- IrNi$_3$ (R$\bar{3}$m): DFT-LDA (remark: doubtful: it includes the strain energy of another functional's geometry) formation energy 0.14 eV/atom
- ZrMoCN (R3m): SevenNet-0 (machine-learned potential) formation energy -0.78 eV/atom
- Al$_2$NP (R3m): DFT (PBEsol) formation energy -0.70 eV/atom
- V2PO5 (C2/c): PBE+U formation energy -2.61 eV/atom
- HgSe$_2$Te$_4$Zn$_5$ (P3m1): r2SCAN meta-GGA (remark: doubtful: it includes the strain energy of another functional's geometry) formation energy -0.56 eV/atom
- ordered Ga$_{1.5}$Al$_{0.5}$BN$_3$ (Amm2): r2SCAN+rVV10 (remark: doubtful: it includes the strain energy of another functional's geometry) formation energy -0.57 eV/atom
- CoLi$_{14}$MnO$_9$ (P3): PBE+U formation energy -2.00 eV/atom
- Pb2GeSi5 (Cmm2): DFT (PBE) formation energy 0.29 eV/atom